Within HSE06 hybrid DFT, AlAuCaSr (#38) is found to have a density of states within about 0.2 eV of the Fermi energy of 0.692 states/eV per atom and an average Fermi velocity of 5.239 10⁵ m/s.
The (11-20) facet of PtZrGe (#186) (8.6 Å slab) was studied in r2SCAN meta-GGA, where its density of states within about 0.2 eV of the Fermi energy equals 0.449 states/eV per atom.